Computed values

Q: What does r2SCAN meta-GGA give for the V_Ga-Al_Ga associate in wurtzite gallium(III) nitride (P63mc) (charge -3, C1 symmetry, local vibrational mode: the 2nd highest of 5 found about its light atoms, mostly of atoms other than the defect's Al) (remark: may lie within the host's longitudinal optical band)?
A: The squared amplitude of the normalised mass-weighted eigenvector on one N atom at a distance of 1.79 Å from the defect Al is 0.50, the mode kinetic energy fraction on the larger contributor of 2 nearby N atoms is 0.19, the modal KE fraction (nearby N, lower value of 2) is 0.10 and the fraction of the mode's kinetic energy on a nearby Ga atom is 0.02.